Formula & Symmetry & System & Theory & Remark & Result \\
\hline
HfWO$_4$ & Pmn2$_1$, orthorhombic & - & DFT-PBE & - & volume 12.2 Å³/atom \\
magnesium metagermanate & C2/m, monoclinic & - & DFT-PBE & - & shortest distance between two atoms 1.732 Å \\
SnSi2 & I41/amd & (101) surface, 4.0 Å film, hydrogen-capped & DFT-PBE & - & ionization energy 4.71 eV \\
Fe$_4$SbAs & P4mm, tetragonal & - & DFT-PBE & - & net moment 1.21 μB/atom \\
GaAlN2 & P3m1 & (11-20) surface, 9.5 Å film & DFT-PBE & - & ionization energy 5.80 eV \\
Ba$_2$AlAs & Amm2, orthorhombic & - & DFT-PBE & - & density of states within about 0.2 eV of the Fermi level 0.553 states/eV per atom; mean Fermi velocity 2.861 10⁵ m/s; shear modulus (Hill average) 17.05 GPa; Young's modulus (Hill average) 42.72 GPa; Poisson's ratio (Hill average) 0.253; longitudinal speed of sound in a polycrystal 3.360 km/s \\
cubic AlInGa6Sb8 & No. 216 & - & PET-OMat-S (machine-learned potential) & - & volume 30.8 Å³/atom \\
calcium chloride & - & (111)-oriented film, about 8 Å thick, with Br for the outermost Cl & DFT-PBEsol & - & electron affinity 2.53 eV \\
SiCO$_4$ & C222$_1$, orthorhombic & - & PBE0@PBE & - & calculated band gap 9.27 eV \\
lithium tetrafluoroaluminate (110) surface & P$\bar{4}$3m, cubic & 11.7 Å film & vdW-DF-cx & - & surface energy 0.51 J/m2 \\
TaNb2C3 & P-3m1 & - & DFT-PBEsol & - & density of states within about 0.4 eV of the Fermi level 0.338 states/eV per atom \\
Al$_4$P$_3$Sb & Amm2, orthorhombic & V$_\text{P}^{0}$ center (site 1 of 2), 32-atom cell, from the pure elements & PET-OMat-S+D3(BJ) (machine-learned potential) & - & defect formation energy 3.09 eV \\
9R-zinc sulfide & - & V$_\text{Zn}^{0}$ center (site 1 of 3), 24-atom cell & DFT-r2SCAN & doubtful: the moment doesn't fit the electron count, so bands are partly filled on this k-mesh & net spin moment of the cell 1.575 μB; largest spin moment on one atom 0.237 μB \\
In$_3$Ga$_3$SeS$_2$Te$_3$ & - & free-standing 2D crystal & DFT-PBE & doubtful: it includes the strain energy of another functional's geometry & energy of formation -0.35 eV/atom \\
carbon & - & free-standing 2D crystal & PBE+D3(BJ) & - & work function 4.20 eV \\
YRe$_2$ (10$\bar{1}$0) surface & P6$_3$/mmc, hexagonal & 9.4 Å film & DFT-r2SCAN & doubtful: it includes the strain energy of another functional's geometry & surface energy 2.09 J/m2 \\